First-principles data

Q: What does LDA on r²SCAN+rVV10 geometries give for a t-ZrO$_2$ (112) slab in vacuum (P42/nmc, 8 cation layers) (indexed on a 3.6 × 3.6 × 5.2 Å cell, with 3 H2O taken up on each face per 37 Å² cell) (remark: the same calculation in r2SCAN+rVV10 missed its lab check; it may have no barrier to the lower form; only metastable)?
A: The surface energy (mean of both faces, relative to the crystal and free H2O at 0 K) is -0.47 J/m2 and the energy change from the bare film (per H2O taken up, negative if favorable) is -1.744 eV.

Task: estimate the scalar-relativistic LDA result for the carbon–cadmium neutral-atom pair in isolation (lowest electronic state found, head-on collision, by centre-of-mass energy) (remark: not checked against measurements).
Answer: distance of closest approach (at 1 eV) 1.585 Å, distance of closest approach (at 3 eV) 1.486 Å, distance of closest approach (at 10 eV) 1.300 Å, distance of closest approach (at 30 eV) 1.078 Å, distance of closest approach (at 100 eV) 0.826 Å and distance of closest approach (at 300 eV) 0.623 Å